First-principles data

## NaRbK2OI2 (I4mm)
r2SCAN results
heat of formation: -1.5 eV per atom

## LaZn2GaGe (Imm2)
HSE06 results
remark: doubtful: it includes the strain energy of another functional's geometry
heat of formation: -0.5 eV per atom

## Li5Pt (P-62m)
HSE06 results
heat of formation: -0.3 eV per atom

## Ni2GaAl (P4/mmm)
MS-PBEl results
heat of formation: -0.6 eV per atom

## HfNbSi2C4 (P3m1)
r2SCAN results
heat of formation: -0.1 eV per atom

## Sc3Au2Zn3 (P-62m)
PET-OMAD-S (machine-learned potential) results
heat of formation: -0.5 eV per atom

## Ta2Ti2CN (P3m1)
HSE06 results
heat of formation: -1.0 eV per atom

## Zn4STe3 (Cm)
PET-OMat-S (machine-learned potential) results
heat of formation: -0.5 eV per atom

## Cd5SSe2Te2 (R3m)
PBEsol results
heat of formation: -0.4 eV per atom

## Nb2CdC (P63/mmc)
PBEsol results
heat of formation: -0.4 eV per atom

## zircon-type ScVO4
r2SCAN results
heat of formation: -3.2 eV per atom

## Ti2MoZn (Fm-3m)
rev-vdW-DF2 results
remark: doubtful: it includes the strain energy of another functional's geometry
heat of formation: -0.2 eV per atom